C-type yttrium(III) oxide, chlorine-for-oxygen substitution, charge -1, spin 1, about C1 symmetry, nucleus: O with 4 Y at 2.23 to 2.28 Å, 6.76 Å from the atom with the most spin by r2SCAN on HSE06 geometries (remark: in a test radical the isotropic part was over 25% off the all-electron value) → isotropic hyperfine interaction with the oxygen-17 nucleus -9.25 MHz, ¹⁷O anisotropic hfi parameter (A∥ − a)/2 -2.06 MHz
amorphous Ga-Zn oxide (Ga:Zn = 2:1), Ga atom (bonded to 5 O; 3.31 Å from the defect) at an O vacancy holding one H (charge -1; as H on metal; the missing O was bonded to 3 Ga; nearest metals Ga at 1.7 Å, Ga at 1.8 Å, Ga at 2.2 Å, Zn at 2.9 Å and Ga at 3.1 Å) by LAK on r2SCAN geometries (remark: such values missed their lab check; a learned potential made the glass; metals trap two of the electrons) → NQCC C_Q for Ga-71 10.3 MHz
zinc(II) oxide in P6_3mc, hexagonal, B4 phase, fixed isotropic pressure 4 GPa, tensile axis [0001], all other stresses relaxed, hydrostatic state as the reference for stress and strain by DFT-r2SCAN → Zn-O bond length (most elongated bond of this type) under a tensile strain of 22.5% 2.949 Å
alpha-aluminium oxide, zirconium–hydrogen complex (Zr_Al–H_i), q = -2, S = 1, approximate C3 symmetry by DFT-HSE06 → total spin-up minus spin-down population of the Al atoms 0.12 electrons, total spin-up minus spin-down population of the H atoms 0.13 electrons, total spin-up minus spin-down population of the O atoms 0.54 electrons, total spin-up minus spin-down population of the Zr atoms 1.21 electrons
aqueous cleavage of the Hf-O bond of Hf(OH)3-OTi(OH)3 (a cluster model of doped or mixed HfO2) by F⁻, pathway with the entering group first bound to the metal, at 1 M etchant with 3 more explicit waters by ωB97M-V/SMD//B3LYP-D4 (remark: this method missed its lab check; the metal has fewer neighbors than in many solids, so may react far more easily than its film; the metal may hold too few waters; ωB97M-V's barriers on metals are below measured ones; forms with a further bridge, which can be much lower, were left out) → log10 of the reaction rate per bond in 1/s from the Eyring equation at 25 °C with 1 M etchant 2.2
hafnium mononitride in Fm-3m, cubic, migration of the chlorine interstitial, resting configuration: Cl substitutes for N and expels it, in 1 bar HCl + 1 bar H2, ideal dilute solution without compound formation by PBEsol + harmonic transition-state theory on rescaled r2SCAN geometries and vibrations (remark: not checked against measurements; the small cell strains the interstitial, raising its energy; the small cell strains the saddle, raising its energy) → log10 P (permeability in atoms/m/s, T = 100 °C) -123.2, log10 P (permeability in atoms/m/s, T = 400 °C) -60.7, log10 P (permeability in atoms/m/s, T = 800 °C) -31.7
Nb_ad on free-standing ML 2H-WSe2 by r2SCAN+rVV10 + spin-orbit coupling (remark: the same atoms are lower as another defect; such values missed their lab check) → transition level ε(2+/+) measured from the VBM -0.62 eV, transition level ε(2+/+) measured down from the CBM 2.04 eV, position of the +2/+1 defect transition level relative to E_vac -5.71 eV, transition level ε(+/0) measured from the VBM 0.40 eV, donor ionization energy (+/0) 1.01 eV, position of the +1/0 defect transition level relative to E_vac -4.69 eV
1H-WS2 monolayer (free-standing) with two nearest-possible S vacancies on opposite faces, plus one H atom by transition-state theory on r2SCAN+rVV10 (remark: not checked against measurements; only between two bound sites, not for getting free; leaving the opening costs more; rough, by a factor of ten or more; no tunnelling) → log10 of the rate constant in s⁻¹ for crossing the barrier through the sheet from the landing site at 25 °C 2.3, log10 ν₀ for crossing through the sheet from the landing site, 25 °C (ν₀ in s⁻¹) 12.1, log10 of the rate constant in s⁻¹ for crossing the barrier through the sheet from the landing site at 400 °C 8.3, log10 ν₀ for crossing through the sheet from the landing site, 400 °C (ν₀ in s⁻¹) 12.7